* CsNbCl6 in R-3: HSE06 (remark: doubtful: two programs disagree under PBEsol) volume 32.6 Å³ per atom
* Cd3ZnO4 in P-43m, -1% equibiaxial strain in (110): r²SCAN+D3(BJ)-ATM volume 14.8 Å³ per atom
* AlBN2 in P-4m2, pressurized to 2 GPa: PBEsol volume 8.0 Å³ per atom
* RbK3N4F2 in Cm, pressurized to 10 GPa: LDA volume 14.2 Å³ per atom
* Fr3CsBr4Cl4 in Amm2: HSE06 volume 45.7 Å³ per atom
* MgCdSe2 in R3m, ε_[0001] = -3.6%, uniaxial: SevenNet-0 (machine-learned potential) volume 28.0 Å³ per atom
* Ga5P4Sb in Imm2, -0.5% equibiaxial strain in (100): HSE06 volume 21.7 Å³ per atom
* Lu4SiGe3O14 in R-3m: r²SCAN volume 10.5 Å³ per atom